Computed values

Task: estimate the HSE06 hybrid DFT result for Mg migration by the vacancy mechanism in wurtzite AlN (P63mc) (path: the lowest for long-range travel within one plane, on Al's site, paired with a vacancy of Al, charge -4) (remark: the pair may not be bound; a rival form or path lies close; not checked against measurements).
Answer: lowest eigenvalue of the saddle-point elastic dipole tensor relative to the orientation-averaged ground state (positive for lattice expansion) -12.6 eV, intermediate principal value of the saddle-point elastic dipole tensor relative to the orientation-averaged ground state (positive = expansive) -0.8 eV and maximum eigenvalue of the elastic dipole difference P_saddle − ⟨P_gs⟩, with ⟨ ⟩ the average over orientations (positive = expansive) 4.2 eV

Task: estimate the RPBE result for diffusion of iridium-site cobalt via iridium vacancies in face-centered cubic iridium (path: the lowest for long-range travel) (remark: the same calculation in PBEsol missed its lab check).
Answer: lowest eigenvalue of the saddle-point elastic dipole tensor relative to the orientation-averaged ground state (positive for lattice expansion) -1.0 eV, intermediate principal value of the saddle-point elastic dipole tensor relative to the orientation-averaged ground state (positive = expansive) 3.3 eV and maximum eigenvalue of the elastic dipole difference P_saddle − ⟨P_gs⟩, with ⟨ ⟩ the average over orientations (positive = expansive) 13.6 eV

Task: estimate the DFT (PBEsol) result for interstitial potassium (K(i)) diffusion in alpha-quartz silica (path: the lowest for long-range travel along one line, charge +1) (remark: depends on the cell's size; not checked against measurements).
Answer: lowest eigenvalue of the saddle-point elastic dipole tensor relative to the orientation-averaged ground state (positive for lattice expansion) -3.4 eV, intermediate principal value of the saddle-point elastic dipole tensor relative to the orientation-averaged ground state (positive = expansive) 0.8 eV and maximum eigenvalue of the elastic dipole difference P_saddle − ⟨P_gs⟩, with ⟨ ⟩ the average over orientations (positive = expansive) 4.7 eV

Task: estimate the HSE06 hybrid DFT result for interstitial iron (Fe(i)) diffusion in cubic diamond (carbon) (path: the lowest for long-range travel, charge 0) (remark: a rival form or path lies close; the same calculation in r2SCAN missed its lab check).
Answer: lowest eigenvalue of the saddle-point elastic dipole tensor relative to the orientation-averaged ground state (positive for lattice expansion) -23.1 eV, intermediate principal value of the saddle-point elastic dipole tensor relative to the orientation-averaged ground state (positive = expansive) 17.4 eV and maximum eigenvalue of the elastic dipole difference P_saddle − ⟨P_gs⟩, with ⟨ ⟩ the average over orientations (positive = expansive) 20.7 eV